* ZrTiGe2 (R-3m), (11-20) surface, 5.7 Å film: PET-OMAD-S (machine-learned potential) γ_surf 1.9 J/m^2
* HfNbCN (R3m), (11-20) surface plane, film thickness 4.8 Å: PET-OMAD-S (machine-learned potential) γ_surf 3.2 J/m^2
* V2HfTa2C5 (Immm): PBEsol average volume per atom 10 Å³ per atom
* In2Ga2SSe3 (Cm), sheet, 1 layer: r²SCAN (remark: doubtful: it includes the strain energy of another functional's geometry) ΔHf -0.7 eV/atom
* LaB2O4Br (P-1): MACE-MPA-0 (machine-learned potential) average volume per atom 15 Å³ per atom
* alpha-bismuth ferrite, cobalt at the iron position, sublattice concentration 1/6: RPBE calculated gap between the highest occupied and lowest unoccupied levels 0.000 eV
* Cs2PbCdBrCl5 (Pmmm): r²SCAN CBM effective mass 0.35 m_e
* In3Ga3As2P4 (Cm): MACE-MPA-0 (machine-learned potential) bulk modulus K 65 GPa
* trigonal antimony triiodide, 2D slab, N = 2 layers: r²SCAN ionization energy 6.2 eV
* AuCu2Sn (Ama2), (100) surface plane, film thickness 4.3 Å: PBEsol γ_surf 1.0 J/m^2
* AlB2-type molybdenum diboride, (11-20) surface plane, film thickness 10.6 Å: vdW-DF-cx (remark: doubtful: it includes the strain energy of another functional's geometry) γ_surf 2.7 J/m^2
* NaNbO3 (R3c), (11-20) surface, 8.2 Å film: PBE calculated band gap 2.8 eV; vs experimental value: bulk NaNbO3 (Pbcm): band gap 3.28 eV (approximate)
* Al3BP4 (Cm), (010) surface plane, film thickness 5.6 Å: PBE average nearest-neighbor distance 2.159 Å, vertical distance between the film's topmost and bottommost nuclei 4.400 Å, shortest interatomic contact 1.927 Å
* scandium monotelluride (P6_3/mmc), chlorine at the tellurium position (site 1 of 2), doped with 25% chlorine: PBE mean density of states in a window of roughly ±0.4 eV centred on EF 0.843 states/eV per atom
* cadmium metastannate (C2/m), neutral antisite tin on the cadmium sublattice, supercell size: 30 atoms, reference: pure elements: PBE (remark: doubtful: it includes the strain energy of another functional's geometry) energy of formation 0.3 eV
* HfTa2Si6 (C222), (001) surface, 13.3 Å film: LDA mean density of states in a window of roughly ±0.2 eV centred on EF 0.513 states/eV per atom
* ordered Si0.5Ge0.5 (P1), aluminum at the silicon position (site 5 of 5), sublattice concentration 1/15: PBEsol calculated maximum gap around the Fermi energy 0.341 eV, calculated gap between the highest occupied and lowest unoccupied levels 0.000 eV; vs experimental value: Si0.5Ge0.5 (alloy, amorphous): optical gap 1.43 eV (film, hydrogenated a-Si,Ge:H, about 50 at.% Ge, magnetron sputtered, Tauc plot)
* SnSb2Se2Te2 (R3m): PET-OMat-S+D3(BJ) (machine-learned potential) ΔHf -0.3 eV/atom
* ordered Ge0.4Si0.6 (C2/m), arsenic at the germanium position (next to 1 Ge and 3 Si), sublattice concentration 1/12: r²SCAN energy of substitution 0.6 eV
* potassium hydrosulfide (P2_1/m), (010) surface plane, film thickness 12.2 Å: PBEsol vertical distance between the film's topmost and bottommost nuclei 10.81 Å, shortest interatomic contact 1.361 Å
* Cu3Au-type MnPt3, (111) surface plane, film thickness 11.2 Å: PW91 magnetization M 1.1 Bohr magnetons per atom
* indium bismuthide (P4/nmm), (100) surface plane, film thickness 12.2 Å: PBE WF 4.1 eV
* ZrO2 (P42/nmc), (100) surface, 7.2 Å film: PBE0@PBE calculated min. direct gap 6.236 eV; vs experimental value: ZrO2 (tetragonal, P42/nmc): smallest direct gap 5.87 eV (film, nanostructure, 5 nm layers in Al2O3 nanolaminate, Al2O3 absorption subtracted, optical transmission and reflection)
* WSeTe, neutral Te vacancy in a sheet, 36-atom cell: PBEsol thickness t measured between outermost atomic centres 3.796 Å, average displacement of first-nearest-neighbor atoms away from the defect site -0.073 Å, maximum change in position of a host atom 0.225 Å